Computed values

Task: estimate the HSE06 hybrid DFT result for BaPbScNbO6 [R3] (remark: doubtful).
Answer: mean electron mass 0.79 m_e

Task: estimate the HSEsol result for NaLiZnO2 [P3m1] (-1.2% uniaxial strain along [0001]).
Answer: mean electron mass 0.32 m_e